- Au (Fm-3m), (111) surface, 7.2 Å film: DFT (LDA) work function 5.61 eV; vs measured: work function = 5.3 eV (single crystal, (111) face)
- HfSnO₄ (P3̄m1, No. 164), N atom occupying an O lattice site (next to 3 Sn), 1 in every 16 substituted: PBE+D3(BJ) energy of substitution 4.58 eV